{"formula": "GaY₂Si₂", "sg": "Immm", "xc": "r2SCAN", "E_form [eV atom⁻¹]": -0.75}
{"formula": "ZnIrSr", "sg": "Imma", "xc": "r2SCAN", "zz component of the Sr electric-field-gradient tensor in its principal axis system [×10²¹ V/m²]": -2.46, "quadrupole asymmetry parameter for strontium": 0.53, "Sr quadrupolar coupling constant CQ (absolute value) [MHz]": 18.2, "highest pure quadrupole resonance frequency of strontium [MHz]": 2.96, "zz component of the Zn electric-field-gradient tensor in its principal axis system [×10²¹ V/m²]": 8.71, "quadrupole asymmetry parameter for zinc": 0.94}
{"formula": "ZnMnZr₂", "sg": "P4/mmm", "xc": "r2SCAN", "reflectance at 450 nm [%]": 43, "reflectance at 550 nm [%]": 51, "reflectance at 633 nm [%]": 53, "reflectance at 650 nm [%]": 53}
{"formula": "Ga₂MgSe₂S₂", "sg": "R-3m", "xc": "r2SCAN+rVV10", "shear modulus [GPa]": 22.2, "elastic modulus [GPa]": 55.8, "Poisson's ratio σ": 0.26, "theoretical density [g/cm³]": 4.07, "bulk modulus of elasticity [GPa]": 35.1, "A^U": 1.6}
{"formula": "cubic antiperovskite Ca₃SbN", "xc": "r2SCAN", "hull distance [meV/atom]": 0.0, "cohesive energy per atom [eV atom⁻¹]": 4.02, "theoretical density [g/cm³]": 3.73, "formation energy with SOC [eV atom⁻¹]": -1.298}
{"formula": "La3AgAl2", "sg": "P4/mmm", "xc": "r2SCAN", "mean Bader basin volume V_Bader of La [Å³]": 25.4, "mean Bader basin volume V_Bader of Ag [Å³]": 29.5, "mean Bader basin volume V_Bader of Al [Å³]": 30.1}
{"formula": "AgSbSO₂F₆", "sg": "P2₁/c", "xc": "r2SCAN", "r²SCAN energy gap without spin-orbit interaction [eV]": 2.68}
{"formula": "Ir₃La₈AsTe₄", "sg": "R-3m", "xc": "r2SCAN+rVV10", "Te 5p partial density of states at the Fermi level per eV per Te atom": 0.11}
{"formula": "BiPdSnO6", "sg": "P-31c", "xc": "r2SCAN", "reflectance at 450 nm [%]": 21, "reflectance at 550 nm [%]": 28, "reflectance at 633 nm [%]": 25, "reflectance at 650 nm [%]": 26}
{"formula": "V₇S₁₂", "sg": "C2/m", "xc": "r2SCAN+rVV10", "mean atoms-in-molecules (AIM) charge on V [e]": 1.46, "mean atoms-in-molecules (AIM) charge on S [e]": -0.85}
{"formula": "SrLi₂SiS₄", "sg": "I-42m", "xc": "r2SCAN", "effective mass of electrons in the (001) plane [m_0]": 0.49, "conduction-band effective mass along c [m_0]": 0.42}
{"formula": "Sc6Sn2Ge", "sg": "P-62m", "xc": "r2SCAN", "DOS at EF [per eV per atom]": 0.40}
{"formula": "BiMg₂Na₂P", "sg": "P4mm", "xc": "r2SCAN", "cell volume per atom [Å3/atom]": 25.0}
{"formula": "Sc4CoSb", "sg": "C2/c", "xc": "r2SCAN", "net spin moment [μ_B/atom]": 0.05}
{"formula": "GaIn₅", "sg": "Cmmm", "xc": "r2SCAN", "reflectance at 450 nm [%]": 90, "reflectance at 550 nm [%]": 89, "reflectance at 633 nm [%]": 89, "reflectance at 650 nm [%]": 88}
{"formula": "AlCsS₃", "sg": "Cc", "xc": "r2SCAN+rVV10", "mean Bader basin volume V_Bader of Cs [Å³]": 38.7, "mean Bader basin volume V_Bader of Al [Å³]": 5.0, "mean Bader basin volume V_Bader of S [Å³]": 33.2}